At the r2SCAN+rVV10 level, the band of the O-H stretch of hydrogen-bonded OH bonded to Si (one mode per cell) at the reacting site before the step O-HfCl3* + MeOH → O-HfCl2(OMe)* + HCl (earlier: HfCl4 binds at O-H and loses Cl as HCl) on α-cristobalite SiO2(101) with 4.9 single silanols per nm² (1.6 nm² cell) (remark: such values missed their lab check in r2SCAN+rVV10; rough for a hydrogen-bonded group) shows a 0→1 transition wavenumber (Morse oscillator estimate) of 3417 1/cm.
At the r2SCAN+rVV10 level, the band of the N-H stretch of hydrogen-bonded NH bonded to two Si (one mode per cell) at the reacting site before the step O-H* + SiMe3(NMe2) → O-SiMe3* + HNMe2 on (0001) face of beta-Si3N4 carrying 6.0 OH sites and 6.0 NH sites per nm² (supercell cross-section 1.5 nm²) (remark: such values missed their lab check in r2SCAN+rVV10; rough for a hydrogen-bonded group) shows a 0→1 transition wavenumber (Morse oscillator estimate) of 3240 1/cm.
According to r2SCAN+rVV10, the band of the O-H stretch of hydrogen-bonded OH bonded to two Al (2 modes per cell) at the reacting site before the step O-H* + Ru(EtCp)2 → O-Ru(EtCp)* + EtCpH on hydroxyl-terminated α-Al2O3(0001) (15.3 μ-OH/nm²) (supercell cross-section 1.4 nm²) (remark: such values missed their lab check in r2SCAN+rVV10; rough for a hydrogen-bonded group) has a 0→1 transition wavenumber (Morse oscillator estimate) of 3374 1/cm.